Simulation summary

crystal	symmetry	system	theory	remark	formation energy [eV]
cesium manganese telluride Cs2Mn3Te4	Ibam, No. 72	neutral missing Mn atom (v_Mn) (site 2 of 2), 36-atom host supercell, chemical potentials taken from the elemental phases	r2SCAN+rVV10	not the ground state; doubtful: it includes the strain energy of another functional's geometry	2.00
Fe2CoAl4 intermetallic	I4/mmm, No. 139	neutral native Al interstitial (Al_i), 28-atom host supercell, chemical potentials taken from the elemental phases	PBEsol	-	-1.11
niobium tungsten titanium carbide Nb2WTiC4	R3m, No. 160	neutral Ti-on-W antisite (Ti_W), 32-atom host supercell, chemical potentials taken from the elemental phases	r2SCAN	-	-2.79
Sc3P2Bi	P6_3/mmc, No. 194	neutral Sc-on-Bi antisite (Sc_Bi), 36-atom host supercell, chemical potentials taken from the elemental phases	r2SCAN+SOC	-	2.69
Sr3PtPd8 intermetallic	C2/m, No. 12	neutral Pt-on-Pd antisite (Pt_Pd) (6-fold site), 36-atom host supercell, chemical potentials taken from the elemental phases	PBEsol	-	-0.06
NaK3P2O6F2	P-3m1, No. 164	neutral Na-on-K antisite (Na_K) (20-fold site), 28-atom host supercell, chemical potentials taken from the elemental phases	vdW-DF-cx	doubtful: it includes the strain energy of another functional's geometry	0.50
AuHf4C2S	P-6m2, No. 187	neutral missing S atom (v_S), 32-atom host supercell, chemical potentials taken from the elemental phases	r2SCAN	doubtful: it includes the strain energy of another functional's geometry	4.28
yttrium zinc germanide Y2Zn3Ge	Fmmm, No. 69	neutral missing Y atom (v_Y) (next to 4 Ge and 8 Zn), 36-atom host supercell, chemical potentials taken from the elemental phases	r2SCAN	-	3.29
Ni2CuIn intermetallic	I-4m2, No. 119	neutral missing In atom (v_In), 32-atom host supercell, chemical potentials taken from the elemental phases	r2SCAN+rVV10	-	2.45
Al2Ga4N5P	Cm, No. 8	neutral P-on-Ga antisite (P_Ga) (site 4 of 4), 36-atom host supercell, chemical potentials taken from the elemental phases	r2SCAN+D4	doubtful: it includes the strain energy of another functional's geometry	3.89
Al2PdPt2MnTi2	P-4m2, No. 115	neutral missing Al atom (v_Al), 32-atom host supercell, chemical potentials taken from the elemental phases	BEEF-vdW	doubtful: it includes the strain energy of another functional's geometry	2.32
CrVO4-type PVO4	Cmcm	neutral V vacancy, 36-atom cell, from the pure elements	PBEsol	not the ground state	3.59